{"formula": "CuAgS", "sg": "C2/m", "xc": "HSE06+D3(BJ)", "remark": "doubtful: the cell and its end members may not have kept one structure", "ΔE_mix vs. C2/m Cu2S and C2/m Ag2S [meV/atom]": 10.53}